DFT results

* barium arsenate (R-3m, #166), holes: r2SCAN + SOC Seebeck coefficient at 300 K (doping 1e+18 per cm³) 703 μV/K, Seebeck coefficient at 300 K (doping 1e+19 per cm³) 505 μV/K, Seebeck coefficient at 300 K (doping 1e+20 per cm³) 312 μV/K, Seebeck coefficient at 300 K (doping 1e+21 per cm³) 142 μV/K
* Fe1 In1 O6 Te1 (P4_2nm, #102), temperature: 600 K: r2SCAN+U lattice thermal conductivity 6.6 W/(m K), isotopically pure lattice thermal conductivity 6.6 W/(m K), lattice thermal conductivity in 100 nm grains 4.8 W/(m K), lattice thermal diffusivity 2.0 mm²/s, isochoric heat capacity 3.28 MJ/(m³ K), heat capacity weighted anharmonic linewidth percent of frequency 2.9
* Al1 O6 Sc3 (R-3, #148), temperature: 600 K: r²SCAN frequency below which heat is carried in 100 nm grains (50%) 128 cm-1, frequency below which heat is carried in 100 nm grains (90%) 282 cm-1
* As1 O8 V1 Y2 (I-4m2, #119), electron transport: HSE06 + SOC Seebeck coefficient at 300 K (doping 1e+18 per cm³) -584 μV/K, Seebeck coefficient at 300 K (doping 1e+19 per cm³) -386 μV/K, Seebeck coefficient at 300 K (doping 1e+20 per cm³) -198 μV/K, Seebeck coefficient at 300 K (doping 1e+21 per cm³) -58 μV/K
* Ca1 H1 Na1 O4 Si1 (P2_1, #4): r²SCAN electronic permittivity 2.63, ionic permittivity 6.08, refractive index 1.62, birefringence 0.041, reflectance below the gap 0.056, electronic polarisability 7.79 Å³ per formula unit
* Hg3 Rb2 Se4 (Ibam, #72): r2SCAN and r2SCAN+rVV10 highest polar longitudinal frequency 246 cm-1
* KSrVO4 (P212121): r²SCAN rms displacement along one axis at 298 K (K) 0.117 Å, rms displacement along one axis at 298 K (Sr) 0.089 Å, rms displacement along one axis at 298 K (V) 0.078 Å, rms displacement along one axis at 298 K (O) 0.114 Å
* Ti3GaN (Cmcm): r²SCAN resistivity rise at 300 K 0.41 % per K, resistivity at 77 K 2.7 μΩ cm, resistivity of 8nm wire along best of three axes at 300 K 21 μΩ cm, current weighted mean free path at 300 K 4.6 nm, Drude lifetime at 300 K 12 fs, electronic thermal conductivity by Wiedemann Franz at 300 K 24 W/(m K)
* boron subarsenide (R-3m, #166): r²SCAN highest polar longitudinal frequency 984 cm-1
* Bi1 O6 Sc1 Te1 (P-31c, #163), holes: HSE06 + SOC Seebeck coefficient at 300 K (doping 1e+18 per cm³) 425 μV/K, Seebeck coefficient at 300 K (doping 1e+19 per cm³) 233 μV/K, Seebeck coefficient at 300 K (doping 1e+20 per cm³) 83 μV/K, Seebeck coefficient at 300 K (doping 1e+21 per cm³) 49 μV/K
* HgCdSeS (R3m): r2SCAN + SOC (remark: The undoped crystal's own electrons and holes change the coefficient by 10 μV/K or more up to 10¹⁸ per cm³ at 300 K, up to 10¹⁹ at 600 K and up to 10²⁰ at 900 K, and the second set's often at heavier doping and lower temperature too. Those values, of which some even have their sign reversed, hang on the gap, and on giving electrons and holes the same relaxation time. r2SCAN usually makes a gap too narrow. HSE06 gives these bands a gap of 0.58 eV) undoped Seebeck coefficient (300 K) -194 μV/K, undoped Seebeck coefficient (600 K) -121 μV/K, undoped Seebeck coefficient (900 K) -98 μV/K
* gamma-Ca2SiO4 (Pnma), electrons: HSE06 + SOC highest power factor over relaxation time (300 K) 3.0 ×10¹⁰ W/(m K² s), highest power factor over relaxation time (600 K) 8.4 ×10¹⁰ W/(m K² s), highest power factor over relaxation time (900 K) 15 ×10¹⁰ W/(m K² s)